InGaZnO₄ (amorphous, low density, 4.75 g/cm³), O atom (neighbours In at 2.08 Å (which has 4 O), In at 2.10 Å (5 O), In at 2.23 Å (5 O), In at 2.56 Å (6 O)), melt-quench model no. 1, without defects by LAK ΔSCF on r2SCAN geometries (remark: not checked against measurements; a learned potential made the glass) => XPS chemical shift ΔEb of the O 1s level relative to its mean in the defect-free film -0.06 eV